crystal & symmetry & case & theory & remark & result \\
\hline
ZnMo2F8 & P-1 & temperature: 300 & Boltzmann equation in r2SCAN+U & without scattering by spins & mean lattice thermal conductivity at 300 K by the Boltzmann equation in r2SCAN+U 3.15 W/(m K); lattice thermal conductivity in r2SCAN+U at 300 K in the worst direction 2.20 W/(m K); ratio of the lattice thermal conductivity in r2SCAN+U at 300 K in the best direction to that in the worst 1.8 \\
Ag$_{2}$BiNi$_{2}$V$_{3}$O$_{12}$ & I4$_{1}$/acd & temperature: 300 & Boltzmann equation in r2SCAN+U & without scattering by spins & mean lattice thermal conductivity at 300 K by the Boltzmann equation in r2SCAN+U 1.06 W/(m K); lattice thermal conductivity in its worst direction at 300 K by the Boltzmann equation in r2SCAN+U 1.05 W/(m K); ratio of the best direction's lattice thermal conductivity to the worst's at 300 K by the Boltzmann equation in r2SCAN+U 1.02 \\
CuBe$_{3}$AlO$_{5}$ & P3m1 & temperature: 300, grain: 20 & Boltzmann equation in r2SCAN+U & - & mean lattice thermal conductivity at 300 K by the Boltzmann equation in r2SCAN+U 83.87 W/(m K); lattice thermal conductivity in its worst direction at 300 K by the Boltzmann equation in r2SCAN+U 30.45 W/(m K); ratio of the best direction's lattice thermal conductivity to the worst's at 300 K by the Boltzmann equation in r2SCAN+U 3.63; mean width of the phonons, as a share of their frequency, at 300 K by the Boltzmann equation in r2SCAN+U 0.48 %; share of the lattice thermal conductivity that is tunnelling between modes at 300 K by the Boltzmann equation in r2SCAN+U 0.24 %; mean lattice thermal conductivity in r2SCAN+U at 300 K in grains of 20 nm 22.6 W/(m K) \\
KCuO$_{2}$ & Cmcm & temperature: 300 & Boltzmann equation in r2SCAN+U & - & mean lattice thermal conductivity at 300 K by the Boltzmann equation in r2SCAN+U 6.22 W/(m K); lattice thermal conductivity in r2SCAN+U at 300 K in the worst direction 2.04 W/(m K); ratio of the lattice thermal conductivity in r2SCAN+U at 300 K in the best direction to that in the worst 6.5; mean width of the phonons, as a share of their frequency, in r2SCAN+U at 300 K 2.5 %; share of the lattice thermal conductivity that is tunnelling between modes at 300 K by the Boltzmann equation in r2SCAN+U 4.09 % \\